| Formula | Symmetry | Case | Theory | Remark | Result |
|---|---|---|---|---|---|
| trigonal Ge$_{5}$Si$_{2}$C | P3m1, trigonal | - | GFN1-xTB (tight binding) | - | lowest optical-branch frequency at the BZ center (negative for an imaginary mode) 47.07 cm-1 |
| cubic Zr$_{3}$TaN | Pm$\bar{3}$m, cubic | - | PBEsol | - | density of electronic states g(E) within roughly 0.2 eV on either side of the Fermi level 0.595 states/eV per atom; G$_{VRH}$ 86.69 GPa; Hill Young's modulus E$_{H}$ 221.7 GPa; stiffness matrix element C11 262.4 GPa; stiffness matrix element C12 118.9 GPa; stiffness matrix element C44 98.37 GPa |
| tetragonal BaRhGa | P4/nmm, tetragonal | on the lattice of SrRhGa | HSE06 | without LO-TO splitting | highest phonon wavenumber at q = 0 (without LO–TO splitting) 236 cm-1 |
| rhombohedral CdMg$_{2}$S$_{2}$Se | R3m, rhombohedral | at 2 GPa | HISS | - | calculated direct gap E$_{g}$,dir 3.112 eV |